Calculated properties

Q: What does DFT-LDA give for Pb4CdS3Se2(11-20) surface [R3m, #160] (thickness t = 8.3 Å)?
A: The computed min. direct gap is 1.460 eV.

Q: What does r²SCAN+D3(BJ) give for a 2D form of SbSeCl [C2/m, #12] (2-layer)?
A: The electron affinity (EA) is 4.81 eV.

Q: What does r2SCAN meta-GGA give for a neutral vacant oxygen site (Va_O) (6-fold site) in Ba2LaNbO6 [I4/m, #87] (40 atoms/cell) (remark: doubtful: the moment doesn't fit the electron count, so bands are partly filled on this k-mesh)?
A: The net spin magnetisation per cell is 1.333 μ_B and the largest on-site spin moment is 0.099 μ_B.

Task: estimate the DFT (PBEsol) result for La2H5(110) surface [I4_1/amd, #141] (thickness t = 7.8 Å).
Answer: computed VBM–CBM gap 0.00 eV

Task: estimate the WC result for Hf2V3Fe [R-3m, #166].
Answer: electronic density of states near the Fermi level (within about 0.4 eV) 1.036 states/eV per atom

Q: What does WC give for Sc3Se [Cmcm]?
A: The electronic density of states near the Fermi level (within about 0.2 eV) is 1.070 states/eV per atom.

Task: estimate the r²SCAN+rVV10 result for a neutral vacant polonium site (Va_Po) in Rb2ZnPo2 [Ibam, #72] (vs. pure elements, 30 atoms/cell).
Answer: defect formation energy 2.61 eV

Q: What does DFT (PBEsol) give for the (001) surface of Ti2VC2 [C2/m] (5.5 Å film)?
A: The specific surface energy is 2.74 J/m2.